Simulation summary

Ag₅In₃Sb₄ (#25), +5.4% shear strain between [001] and [010]; vdW-DF (remark: doubtful); D(E) averaged from about 0.4 eV below to about 0.4 eV above E_F 0.367 states/eV per atom
WCoAl10 (R-3); PBEsol (remark: doubtful); D(E) averaged from about 0.4 eV below to about 0.4 eV above E_F 0.472 states/eV per atom